First-principles data

With DFT-PBEsol, we obtain for rock-salt VC (Fm-3m) (+2.25% shear strain between [110] and [001]) a nearest-neighbor distance averaged over all atoms of 2.058 Å, a min. V–1NN distance of 2.058 Å and a longest V–neighbour distance in the first coordination sphere of 2.058 Å.
Calculations on zirconium aluminum carbide (Zr2AlC) (#160) (on the lattice of Ti2AlC) with DFT-PBEsol (remark: without LO-TO splitting) yield a top zone-centre optical mode of 701 cm⁻¹.
With DFT (r2SCAN), we obtain for barium lead tungsten oxide (BaPbW2O8) (#119) (remark: without LO-TO splitting) a top zone-centre optical mode of 967 cm⁻¹.
Calculations on Al2Be2Si2P5N (#1) (-3.6% uniaxial strain along [100], other dimensions held) with hybrid DFT (HSE06) yield a computed Eg (direct) of 1.591 eV.
With DFT (r2SCAN), we obtain for magnesium yttrium fluoride (MgY2F8) (#12) (+3% uniaxial strain along [010]) a longest Mg–neighbour distance in the first coordination sphere of 2.025 Å and a mean lateral strain ε_lat of -0.580 %.
Calculations on Cd2Sn2Se3Te (#6) (on the lattice of Zn2Cd2Se3Te) with MVS yield a computed band-gap energy of 0.00 eV.
Calculations on the Hf-Zr-Mo-Ni compound HfZrMoNi (#99) with MACE-MPA-0 (machine-learned potential) yield a volume of 17.6 Å^3/atom.
With DFT-PBEsol, we obtain for Cu2AlBSe4 (I-4) (-1.5% uniaxial strain along [001]) a softest optical mode frequency at q = 0 (negative if unstable) of 63.59 cm⁻¹.
Calculations on strontium magnesium sulfide (Sr5MgS6) (#12) (+2.4% uniaxial strain along [010]) with DFT (r2SCAN) yield a volume of 26.3 Å^3/atom.
Calculations on Ti2SiN (#166) with DFT (r2SCAN) yield a ρ_calc of 4.574 g cm⁻³, a nearest-neighbor distance averaged over all atoms of 2.233 Å, an a-axis length of 2.980 Å, a c of 19.52 Å and a mean Si-site bond distance (CN = 12) of 2.846 Å.
With r2SCAN+rVV10, we obtain for Pt2NbS3Se3 (#156) a heat of formation of -0.63 eV per atom.
Calculations on the Zr-Ru-Zn compound ZrRuZn2 (#123) with hybrid DFT (HSE06) yield an electronic density of states near the Fermi level (within about 0.2 eV) of 0.461 states/eV per atom and an average band velocity magnitude at EF of 5.462 10⁵ m/s.
Calculations on Sb4S3SeTe2 (#160) with N12-SX yield a computed Eg (direct) of 0.466 eV.
Calculations on HfTi2S5Se (P3m1) with r2SCAN+D3(BJ) yield a volume of 20.7 Å^3/atom.
Calculations on ordered Zr0.5Ti0.5Te2 (#10) (-3% uniaxial strain along [001], other dimensions held) with r2SCAN+D3(BJ) (remark: doubtful) yield an electronic density of states near the Fermi level (within about 0.2 eV) of 0.306 states/eV per atom.
With DFT (r2SCAN), we obtain for ordered MgS0.2Se0.8 (#139) a heat of formation of -1.50 eV per atom.